First-principles data

With rev-vdW-DF2, we obtain for an ordered monolayer of the sulfonic acid C18H38O3S (R-SO3H → RSO3* + H*, R = octadecyl, H* on a surface anion) on pristine MgO(100) (remark: this kind of calculation missed its lab check) a most stable coverage by energy per molecule (among 3.25, 3.79 and 4.55) of 4.55 molecules/nm². With optB88-vdW on rev-vdW-DF2 geometries, we obtain for an ordered monolayer of the carboxylic acid C12H24O2 (R-COOH → RCOO* + ½ H2, R = undecyl) on pristine Rh(111) (remark: this kind of calculation missed its lab check) a most stable coverage by energy per molecule (among 4.02, 4.6 and 5.36) of 4.02 molecules/nm². Calculations on an ordered monolayer of the phosphonic acid C4H11O3P (R-PO(OH)2 → RPO3* + H2, R = butyl) on pristine Al(111) with r2SCAN+rVV10 on rev-vdW-DF2 geometries (remark: this kind of calculation missed its lab check; at one density or more, the molecules pull a cation off the surface, and may etch it) yield a most stable coverage by energy per molecule (among 3.63, 4.15 and 4.84) of 4.84 molecules/nm².